crystal	symmetry	system	functional	result
Ga2Se5	I4/m	-	LDA	elastic stiffness constant C33 99.19 GPa; elastic stiffness constant C44 20.70 GPa; isotropic Poisson ratio (VRH) 0.170; longitudinal wave speed cL in a polycrystal 3.427 km s⁻¹; transverse acoustic velocity vT in polycrystalline form 2.161 km s⁻¹; Debye temperature (elastic) 247.8 K
SnLi2GeSe3S	Cm	(100)-plane biaxial strain: -0.8%	PBEsol	energy difference ΔE with respect to the unstrained lattice 0.669 meV/atom; average in-plane stress (tensile positive) -0.582 GPa
GaAlS3	Cc	-	PET-OMat-S+D3(BJ) (machine-learned potential)	compression modulus 39 GPa
Ga2GeSe	I-42d	at 4 gigapascals	HSE06	theoretical minimum direct band gap 1.503 eV
Zn4Si	Im-3m	-	AM05	average volume per atom 16.7 Å³/atom
Ga2Ca3As4	C2/c	-	rev-vdW-DF2	average volume per atom 24.6 Å³/atom
In3GaAs4	P-3m1	+1.5% [1-100]/[0001] shear strain	PBEsol	energy difference ΔE with respect to the unstrained lattice 0.582 meV/atom; shear stress σs 0.540 GPa
LaAl2Ca	Fm-3m	-	PBEsol	electronic density of states near the Fermi level (within about 0.2 eV) 0.727 states/eV per atom; average vF 4.400 10⁵ m/s; shear modulus (VRH average) 32.01 GPa; Young's modulus (Voigt–Reuss–Hill average) 78.41 GPa; elastic stiffness constant C11 66.81 GPa; elastic stiffness constant C12 37.80 GPa